* Sr2Rh4InAs3 (#115): r2SCAN mean Bader charge (Sr) 1.39 e, mean Bader charge (Rh) -0.55 e, mean Bader charge (In) 0.52 e, mean Bader charge (As) -0.37 e
* Ag2ZnF5 (Cmcm): r2SCAN mean Bader charge (Ag) 1.04 e, mean Bader charge (Zn) 1.51 e, mean Bader charge (F) -0.72 e
* BaMgGeS4 (#11): r2SCAN+rVV10 mean Bader charge (Ba) 1.54 e, mean Bader charge (Mg) 1.70 e, mean Bader charge (Ge) 1.41 e, mean Bader charge (S) -1.16 e
* Mg2PdGa2 (#12): r2SCAN mean Bader charge (Mg) 1.56 e, mean Bader charge (Pd) -1.60 e, mean Bader charge (Ga) -0.76 e
* Ti4PdSi (#124): r2SCAN mean Bader charge (Ti) 0.86 e, mean Bader charge (Pd) -1.62 e, mean Bader charge (Si) -1.83 e
* BaNi4As2 (#166): r2SCAN mean Bader charge (Ba) 1.19 e, mean Bader charge (Ni) 0.01 e, mean Bader charge (As) -0.62 e
* CoNi2Pt8 (#12): r2SCAN mean Bader charge (Co) 0.76 e, mean Bader charge (Ni) 0.50 e, mean Bader charge (Pt) -0.22 e
* PtCu15Au4 (#123): r2SCAN mean Bader charge (Pt) -0.70 e, mean Bader charge (Cu) 0.20 e, mean Bader charge (Au) -0.58 e
* K3HgBr5 (I4/mcm): r2SCAN+rVV10 mean Bader charge (K) 0.86 e, mean Bader charge (Hg) 0.67 e, mean Bader charge (Br) -0.65 e
* Rb2NaFeO3 (#67): r2SCAN+U mean Bader charge (Rb) 0.80 e, mean Bader charge (Na) 0.86 e, mean Bader charge (Fe) 1.70 e, mean Bader charge (O) -1.39 e
* Y3BC3 (#63): r2SCAN mean Bader charge (Y) 1.84 e, mean Bader charge (B) 1.62 e, mean Bader charge (C) -2.38 e
* Rb6O(PO4)Cl (F-43m): r2SCAN mean Bader charge (Rb) 0.83 e, mean Bader charge (P) 3.83 e, mean Bader charge (O) -1.58 e, mean Bader charge (Cl) -0.88 e
* RbK2Sn2Br7 (#44): r2SCAN+rVV10 mean Bader charge (Rb) 0.90 e, mean Bader charge (K) 0.83 e, mean Bader charge (Sn) 1.15 e, mean Bader charge (Br) -0.69 e
* Er5Tl3 (#140): r2SCAN mean Bader charge (Er) 1.30 e, mean Bader charge (Tl) -2.11 e
* Cs2PdBi2 (#63): r2SCAN+rVV10 mean Bader charge (Cs) 0.70 e, mean Bader charge (Pd) -0.51 e, mean Bader charge (Bi) -0.44 e
* NaCl-type SnSb: r2SCAN+rVV10 mean Bader charge (Sn) 0.36 e, mean Bader charge (Sb) -0.36 e
* SrSc2Pd3 (P4/mmm): r2SCAN mean Bader charge (Sr) 1.24 e, mean Bader charge (Sc) 1.60 e, mean Bader charge (Pd) -1.48 e
* Cs2MnI5 (#123): r2SCAN+U+rVV10 mean Bader charge (Cs) 0.84 e, mean Bader charge (Mn) 1.21 e, mean Bader charge (I) -0.58 e
* CaFeTi(PO4)3 (#161): r2SCAN+U mean Bader charge (Ca) 1.69 e, mean Bader charge (Fe) 2.09 e, mean Bader charge (Ti) 2.50 e, mean Bader charge (P) 3.91 e, mean Bader charge (O) -1.50 e
* Y5Mg4Al4 (I4/m): r2SCAN mean Bader charge (Y) 1.32 e, mean Bader charge (Mg) 1.22 e, mean Bader charge (Al) -2.87 e
* Ca5Ga (#123): r2SCAN mean Bader charge (Ca) 0.42 e, mean Bader charge (Ga) -2.09 e
* Ca2AuZn5 (#63): r2SCAN mean Bader charge (Ca) 1.41 e, mean Bader charge (Au) -1.34 e, mean Bader charge (Zn) -0.30 e
* Tl2Y2PaSe6 (#12): r2SCAN+rVV10 mean Bader charge (Tl) 0.60 e, mean Bader charge (Y) 1.95 e, mean Bader charge (Pa) 2.09 e, mean Bader charge (Se) -1.20 e
* K2IrF6 (#164): r2SCAN mean Bader charge (K) 0.92 e, mean Bader charge (Ir) 2.13 e, mean Bader charge (F) -0.66 e